Calculated properties

At the ωB97M-V//ωB97X-D3(BJ) level, the gas-phase reaction HCl + Si(OCH3)(OSiH3)3 → CH3OH + SiCl(OSiH3)3 (second reactant: a molecular model of a methoxy group; surface modeled: silica) (remark: not checked against measurements) shows a reaction Gibbs free energy (T = 100 °C, p = 1 bar) of 13.8 kJ mol⁻¹, a reaction Gibbs free energy (T = 200 °C, p = 1 bar) of 12.2 kJ mol⁻¹, a reaction Gibbs free energy (T = 300 °C, p = 1 bar) of 10.6 kJ mol⁻¹ and a reaction Gibbs free energy (T = 400 °C, p = 1 bar) of 9.0 kJ mol⁻¹.
According to ωB97M-V//ωB97X-D3(BJ), the gas-phase reaction SiCl3(CH2CH2CH3) + Si(OH)(OSiH3)3 → SiCl2(OH)(CH2CH2CH3) + SiCl(OSiH3)3 (second reactant: a molecular model of a lone silanol; surface modeled: silica) (remark: not checked against measurements) has a reaction Gibbs free energy (T = 100 °C, p = 1 bar) of -1.5 kJ mol⁻¹, a reaction Gibbs free energy (T = 200 °C, p = 1 bar) of -0.7 kJ mol⁻¹, a reaction Gibbs free energy (T = 300 °C, p = 1 bar) of 0.2 kJ mol⁻¹ and a reaction Gibbs free energy (T = 400 °C, p = 1 bar) of 1.0 kJ mol⁻¹.